Computed values

Compound & Symmetry & Method & Remark & Hole effective mass (harmonic mean over directions) [m_e] \\
\hline
Al3As2Ga3N4 & Cm & DFT (PBEsol) & doubtful & 0.833 \\